First-principles data

C6H11AuCl2S3 [P212121] (+2% uniaxial strain along [001]) was studied in DD-RSH-CAM, where its calculated bandgap energy equals 6.3 eV.

Ga3B2SbN3As3 [P31m] was studied in LAK, where its D(E) averaged from about 0.4 eV below to about 0.4 eV above EF equals 0.209 states/eV per atom.